DFT-LDA predicts that a neutral native nitrogen interstitial in YScInN3 (P2/m) (24-atom supercell, elemental reference states) (remark: doubtful: it includes the strain energy of another functional's geometry) has a formation energy of 0.99 eV. r2SCAN meta-GGA gives a neutral nitrogen-on-aluminum antisite defect (next to 4 P) in Ga2Al2NP3 (P3m1) (32-atom supercell, elemental reference states) a formation energy of 4.60 eV. r2SCAN meta-GGA gives a neutral native indium interstitial in In3Ga4AlN8 (Pm) (32-atom supercell, elemental reference states) a formation energy of 6.74 eV. HSE06 hybrid DFT gives neutral helium at an interstitial site in SrMg7Al5 (Cm) (26-atom supercell, elemental reference states) (remark: doubtful: it includes the strain energy of another functional's geometry) a formation energy of 1.85 eV. HSE06+D3(BJ) gives neutral fluorine at an interstitial site in TiPt3Se8 (P-3m1) (36-atom supercell, elemental reference states) (remark: doubtful: it includes the strain energy of another functional's geometry) a formation energy of -1.80 eV. r2SCAN meta-GGA gives a neutral O interstitial in YCu3O4 (Pm-3n) (32-atom cell, from the pure elements) a formation energy of 1.30 eV. HSE06 hybrid DFT predicts that a neutral O interstitial in Ba2CaAu3Sn4 (P-4m2) (30-atom cell, from the pure elements) (remark: doubtful: it includes the strain energy of another functional's geometry) has a formation energy of -2.88 eV. r2SCAN+rVV10 gives a neutral vacancy on the indium sublattice (site 1 of 4) in In4P3Sb (P1) (32-atom supercell, elemental reference states) (remark: doubtful: it includes the strain energy of another functional's geometry) a formation energy of 2.57 eV. HSE06 hybrid DFT predicts that a neutral vanadium-on-nickel antisite defect (site 3 of 3) in V3Ni5 (Pbam) (32-site supercell, μ_Ni at the Ni-rich limit) (remark: doubtful: it includes the strain energy of another functional's geometry) has a formation energy of 0.72 eV. r2SCAN meta-GGA gives a neutral Pt vacancy (5-fold site) in BaPt2Ga2 (P4/nmm) (30-atom cell, from the pure elements) a formation energy of 2.08 eV. DFT-LDA gives a neutral Ga-on-Y antisite in YGa3 (Pm-3m) (32-atom cell, Y-rich) (remark: doubtful: it includes the strain energy of another functional's geometry) a formation energy of 4.28 eV. BEEF-vdW gives a neutral palladium-on-iron antisite defect in FePtPd2 (P4/mmm) (32-atom supercell, elemental reference states) (remark: doubtful: it includes the strain energy of another functional's geometry) a formation energy of 0.39 eV.